{"compound": "monoclinic HfO2", "space_group": "P21/c", "system": "Sc on Hf's site next to interstitial Cu, charge -1, spin 1/2, about C1 symmetry, nucleus: Hf with 7 O at 2.09 to 2.30 Å and 1 Cu at 2.58 Å, 2.58 Å from the atom with the most spin", "method": "HSE06", "remark": "this charge is never the stable one", "integrated spin magnetization in the atom's Voronoi volume [electrons]": 0.166, "N_s↑ − N_s↓ in the atom's PAW sphere [electrons]": 0.002, "N_p↑ − N_p↓ in the atom's PAW sphere [electrons]": 0.004, "d contribution to the site's PAW-sphere spin magnetisation [electrons]": 0.147}